Computed values

compound & symmetry & system & theory & remark & result \\
\hline
trigonal Al2Au2Ni2ZrHf & #156 & - & r²SCAN & - & E_form -0.64 eV/atom \\
C7H8N4O & P21 & - & HSE06+D3(BJ) & doubtful: it relaxed to a cell whose proportions differ from the given one's by over 8% & volume per atom 9.4 Å³ per atom \\
rhombohedral Pd3Sc4 & #166 & - & r²SCAN & - & density of electronic states g(E) within roughly 0.2 eV on either side of the Fermi level 0.697 states/eV per atom; modulus of rigidity (Hill average) 35.32 GPa; Hill Young's modulus EH 94.43 GPa; elastic tensor component C11 141.3 GPa; elastic tensor component C12 78.62 GPa; elastic tensor component C13 74.65 GPa \\
Ca8Co & Fm-3m & -1.5% uniaxial strain along [110] & HSE06 & - & energy relative to the unstrained structure 0.897 meV per atom; uniaxial stress (tension positive) -0.503 GPa \\
triclinic C12H12Br2Cl2AuN2 & #2 & under uniaxial strain of +2.4% in the [100] direction & HSE06+D3(BJ) & - & volume per atom 12.5 Å³ per atom \\
C10H9IN2O & P-1 & - & HSE06+D3 & - & calculated Eg 3.99 eV \\
tetragonal Ag3RuMg4 & #123 & - & PBEsol & - & density of electronic states g(E) within roughly 0.2 eV on either side of the Fermi level 0.571 states/eV per atom \\
tetragonal Zr4Mg5 & #139 & (110)-plane biaxial strain: +1% & r²SCAN & - & density of electronic states g(E) within roughly 0.2 eV on either side of the Fermi level 0.609 states/eV per atom; energy relative to the unstrained structure 1.215 meV per atom; mean in-plane normal stress in the tension-positive convention 0.867 GPa \\
tetragonal Cu2Lu2S5 & #84 & cell parameters taken from La2Cu2S5 & HSE06 & - & density of electronic states g(E) within roughly 0.4 eV on either side of the Fermi level 0.264 states/eV per atom \\
rhombohedral Cu3CdO4 & #166 & - & SevenNet-l3i5 (machine-learned potential) & without LO-TO splitting & highest-frequency Γ mode without LO–TO splitting 400 1/cm \\
monoclinic AlBPSb & #6 & - & r²SCAN & doubtful: the k-mesh, or the interpolation on it, may be too coarse & density of electronic states g(E) within roughly 0.2 eV on either side of the Fermi level 0.089 states/eV per atom \\
LaInSe2 & Pm & - & r²SCAN & - & volume per atom 26.6 Å³ per atom \\
trigonal Al6Se5S & #156 & - & r²SCAN+D3(BJ) & - & directional harmonic mean hole mass ⟨1/mh*⟩⁻¹ 0.530 m₀ \\
tetragonal Cu2Pd3W & #123 & (001)-plane biaxial strain: -2% & r²SCAN & - & lattice strain Δd/d0 of the (001) planes 2.921 % \\
tetragonal CuPdTi4 & #123 & cell parameters taken from Zr4PdCu & SevenNet-l3i5 (machine-learned potential) & - & modulus of rigidity (Hill average) 17.54 GPa; Hill Young's modulus EH 45.66 GPa; elastic tensor component C11 54.27 GPa; elastic tensor component C12 27.26 GPa; elastic tensor component C13 32.82 GPa; elastic tensor component C33 50.90 GPa \\
monoclinic Al4Ir2Co & #12 & - & RPA@PBEsol & doubtful: it includes the strain energy of another functional's geometry & E_form -0.38 eV/atom \\
antiperovskite InTi3N & - & (001)-plane biaxial strain: +2% & PBEsol & - & energy relative to the unstrained structure 3.903 meV per atom; mean in-plane normal stress in the tension-positive convention 3.224 GPa \\
cubic IrCo2Nb & #225 & cell parameters taken from NbCo2Al & PBEsol & - & calculated Eg 0.00 eV \\
tetragonal Yb4P2O & #139 & - & PBE0 & 4f levels left out & calculated Eg 2.33 eV \\
orthorhombic ordered In0.5Ga0.5As & #74 & - & r²SCAN & - & density of electronic states g(E) within roughly 0.4 eV on either side of the Fermi level 0.520 states/eV per atom; total energy with respect to the P4/mmm-ordered phase -14.99 meV per atom \\
monoclinic C2S (Ca2SiO4) & #11 & - & r²SCAN & - & conduction-band effective mass 0.55 m₀ \\
cubic AuLa & #221 & - & PET-OMat-S (machine-learned potential) & - & volume per atom 27.2 Å³ per atom \\
L12 Pd3Ti & #221 & under biaxial strain of +2.4% in the (111) plane, other dimensions fixed & PBEsol & - & softest optical mode frequency at q = 0 (negative if unstable) 117.2 1/cm \\
tetragonal NiMn3 & #115 & - & PBEsol+DMFT & - & largest local d moment surviving at long times in the paramagnet 0.831 μB; largest instantaneous d-electron local moment 2.202 μB; m*/m_band 2.030 \\
orthorhombic Al6NiRh3 & #38 & under an applied pressure of 8 GPa & rev-vdW-DF2 & - & density of electronic states g(E) within roughly 0.2 eV on either side of the Fermi level 0.431 states/eV per atom \\
tetragonal InCs2H4F & #123 & - & PBEsol & - & extinction coefficient at 193 nm 0.806 \\
orthorhombic Pd2CoZr3Ge3 & #38 & - & PBEsol & - & volume per atom 16.2 Å³ per atom \\
rhombohedral UO2H2 & #166 & - & rVV10 & - & conduction-band effective mass 3.29 m₀ \\
triclinic SnLi4SiS6 & #1 & under uniaxial strain of +3% in the [100] direction & HSE06 & - & lattice parameter along the a axis 6.681 Å; b lattice parameter 6.708 Å; lattice parameter c 6.779 Å; ρ 2.414 g/cc; mean nearest-neighbour (NN) spacing 2.265 Å; shortest S–X distance (X in the first shell) 2.078 Å \\
tetragonal Co8W3Mn & #115 & - & SevenNet-l3i5 (machine-learned potential) & without LO-TO splitting & highest-frequency Γ mode without LO–TO splitting 412 1/cm \\
tetragonal Ru2Sr3Se7 & #139 & - & PBEsol+SOC & - & density of electronic states g(E) within roughly 0.4 eV on either side of the Fermi level 0.724 states/eV per atom \\
CO2 & Pa-3 & - & HSE06+D3 & - & conduction-band effective mass 0.71 m₀ \\